DFT results

| Crystal | Space group | Case | Theory | Proportion of lattice thermal conductivity due to interband phonon tunnelling at 600 K (Boltzmann transport, machine-learned interatomic potential) [%] | τ_4ph⁻¹/τ_tot⁻¹ for heat-carrying phonons at T = 600 K (machine-learned potential, Boltzmann equation) [%] | MFP below which phonons contribute 50% of κ_lat at 600 K (ML potential, BTE) [nm] |
|---|---|---|---|---|---|---|
| MgBe₂V₂O₈ | P3̄c1 | temperature: 600 | Boltzmann equation in PET-MAD, on a structure that the potential relaxed and DFT didn't | 11 | 9 | 13.4 |